Simulation summary

compound	symmetry	theory	real permittivity ε′ at 633 nm	ε″(633 nm)
orthorhombic Sr4AlSi3	Pmm2	r²SCAN	9.0	9.9
YIrAl5	P4/mmm	r²SCAN	1.3	19
tetragonal Au2InTe4	I4_1/amd	r²SCAN+rVV10	8.1	17
cubic VPd3	Pm-3m	r²SCAN	-3.0	28